Within DFT (PBEsol), Sn2SSeTe2 (space group P3m1, No. 156) (remark: doubtful: it includes the strain energy of another functional's geometry) is found to have a ΔE_f of -0.1 eV per atom.
Within PW91, Mn2PCl (space group P3m1) (spins ferromagnetic) (remark: doubtful: it includes the strain energy of another functional's geometry) is found to have a ΔE_f of -0.2 eV per atom.
Within PET-OMat-S (machine-learned potential), W3MoO12 (space group I4mm, No. 107) (+0.75% isotropic strain within the (100) plane) is found to have a strain energy of 2.253 meV/atom and an average in-plane stress (tensile positive) of 3.267 GPa.
Within SCAN, CdMnSSe (space group Cm, No. 8) (remark: doubtful: it includes the strain energy of another functional's geometry) is found to have a ΔE_f of -0.8 eV per atom.
Within DFT (PBEsol), NbSiC2 (space group P3m1, No. 156) is found to have a D(E) averaged from about 0.4 eV below to about 0.4 eV above E_F of 0.362 states/eV per atom.
Ga7AlP8 (space group P3m1, No. 156) (-3% isotropic strain within the (0001) plane) was studied in PET-MAD-S 1.6+D3(BJ) (machine-learned potential), where its average volume per atom equals 19 Å³/atom.
Within DFT (PBEsol), Sc3BAl2N6 (space group Amm2) is found to have a calculated band gap of 0.8 eV.
Within r2SCAN+rVV10, LiSc2Ga2 (space group P4/mbm, No. 127) (-2.4% isotropic strain within the (100) plane) is found to have a D(E) averaged from about 0.2 eV below to about 0.2 eV above E_F of 0.710 states/eV per atom.
Within DFT-LDA, Mn2InB2 (space group Cmmm, No. 65) (lattice fixed to that of Mn2AlB2) is found to have a D(E) averaged from about 0.2 eV below to about 0.2 eV above E_F of 0.708 states/eV per atom.
Sn4STe3 (space group Pm) was studied in DFT (PBEsol), where its ΔE_f equals -0.3 eV per atom.
Within r2SCAN+rVV10, V2S2SeTe (space group P3m1, No. 156) is found to have a D(E) averaged from about 0.2 eV below to about 0.2 eV above E_F of 0.469 states/eV per atom, a spin polarization near the Fermi level of 67.51 % and a maximum spin magnetic moment on a single atom of 1.381 Bohr magnetons.
La2AgZnSb4 (space group P-4m2, No. 115) (-1% isotropic strain within the (001) plane) was studied in r2SCAN meta-GGA, where its D(E) averaged from about 0.2 eV below to about 0.2 eV above E_F equals 0.185 states/eV per atom, its strain energy equals 1.946 meV/atom and its average in-plane stress (tensile positive) equals -1.148 GPa.
NiAl2 (space group P-3m1) was studied in SevenNet-0 (machine-learned potential) (remark: without LO-TO splitting), where its highest optical phonon frequency at Γ equals 393 cm⁻¹.
Within PBE+D3(BJ), diarsenic triselenide (space group C2/m, No. 12) is found to have a bulk modulus of 34 GPa. Experiment gives As2Se3 (amorphous) a bulk modulus of 14 GPa.
Sb3AsSe3 (space group R3m) (-2.4% uniaxial strain along [1-100]) was studied in DFT-LDA, where its average volume per atom equals 27 Å³/atom.
Within DFT (PBEsol), Mn5CdSe (space group P4/mmm, No. 123) (-1.6% isotropic strain within the (001) plane) is found to have an average volume per atom of 14 Å³/atom.